DFT results

Crystal & Space group & Case & Method & Remark & Formation energy [eV] \\
\hline
V$_{2}$Pd & Fd$\bar{3}$m & neutral hydrogen interstitial defect, supercell size: 24 atoms, chemical potential limit: V-rich & HSE & doubtful: it includes the strain energy of another functional's geometry & 0.13 \\